r²SCAN gives As4 Ga2 Si1 Zn1 in I-42m a cell volume per atom of 22.1 Å3/atom.

r2SCAN+U gives F1 Li2 Ni1 O2 in C2/m a total magnetic moment per atom of 0.00 Bohr magnetons per atom.

r²SCAN gives Cu1 Hf2 Si2 in P4/mbm a calculated density of 9.89 g/cc, an energy relative to competing phases of 116 meV atom⁻¹, an E_coh of 5.81 eV per atom and an electronic DOS g(EF) of 0.26 per eV per atom.

r²SCAN predicts that O6 Sn2 Zr1 in P42/mnm has a calculated density of 6.32 g/cc, an energy relative to competing phases of 46 meV atom⁻¹ and an E_coh of 5.66 eV per atom.

Meep, on PBEsol predicts that Tm6CoBi2 in P-62m (gap: HSE06, wavelength: 365, period: 100, width: 30, height: 150) has an extinction ratio of the wire-grid polariser at a wavelength of 365 nm of 29.8 dB and a transmittance of the wire-grid polariser at a wavelength of 365 nm of 65 %.

HSE06 predicts that Ba3 Ca2 N6 Si2 in C2/c has a calculated smallest valence-to-conduction band separation at the same k-point of 2.81 eV, a calculated density of 4.72 g/cc and an energy relative to competing phases of -30 meV atom⁻¹.

HSE06 gives kotoite-type manganese orthoborate (remark: without scattering by spins) a κL along a at 300 K (HSE06, BTE) of 3.75 W/(m·K), a HSE06-BTE κl ∥ b at 300 K of 3.80 W/(m·K), a c-axis κl at T = 300 K obtained by solving the BTE at the HSE06 level of 3.39 W/(m·K), an average lattice thermal conductivity without isotope scattering at 300 K from the Boltzmann transport equation using HSE06 of 3.77 W/(m·K) and a phonon thermal conductivity in the direction of highest conductivity at 300 K from HSE06 Boltzmann transport calculations of 3.80 W/(m·K).

r²SCAN predicts that Ba1 Ga3 Mg5 in Cmcm has a calculated density of 3.54 g/cc, an energy relative to competing phases of 24 meV atom⁻¹, an E_coh of 2.38 eV per atom and an electronic DOS g(EF) of 0.39 per eV per atom.